Calculated properties

With DFT (PBEsol), we obtain for Hg4Se3Te (space group Amm2) a Debye temperature from elastic wave velocities of 141.1 K.